DFT results

optB88-vdW//rev-vdW-DF2 predicts that the reaction TiBr4* + SiCl3* → TiBr3* + SiBrCl3* on Si-terminated C54-TiSi2(111) (remark: the same calculation in rev-vdW-DF2 missed its lab check; close to its periodic image, so may depend on the cell's size; further bonds break past the saddle) has an E$_{a}$ relative to separately adsorbed reactants of 1.53 eV.